Cs₃Y₂(NH₂)₉ [R-3c] | r²SCAN | m_n* parallel to the (001) plane 0.47 m0 | effective electron mass in the c direction 0.41 m0
EuBr₂ [P4/n] | r2SCAN+rVV10 | m_n* parallel to the (001) plane 0.86 m0 | effective electron mass in the c direction 0.77 m0
RbZnNpS₃ [Cmcm] | r2SCAN+rVV10 | m_e* along a 0.44 m0 | effective electron mass in the c direction 1.4 m0 | effective mass of electrons along the crystallographic b axis 2.4 m0
InAl2CrS6 [C2/c] | r²SCAN | electron mass in a direction 3° away from the perpendicular to the b–c plane 1.3 m0 | effective mass of electrons along the crystallographic b axis 2.5 m0 | electron m* at 3° relative to the c axis 4.4 m0
CsNI [C2/m] | r2SCAN+rVV10 | effective electron mass in the c direction 2.7 m0 | effective mass of electrons along the crystallographic b axis 3.8 m0
Fr₂FeSe₂ [Ibam] | r2SCAN+rVV10 | effective electron mass in the c direction 2.2 m0 | effective mass of electrons along the crystallographic b axis 16 m0 | m_e* along a 20 m0
beta-SiB₃ | r²SCAN | effective mass of electrons along the crystallographic b axis 0.34 m0 | effective electron mass in the c direction 0.88 m0 | m_e* along a 1.2 m0
C₁₂H₁₅N₅O₈ [P-1] | r2SCAN+rVV10 | electron effective mass along a direction 22° from [10−1] 2.1 m0 | effective mass of electrons in the [111] direction 13 m0 | electron effective mass at 13° from the b axis 14 m0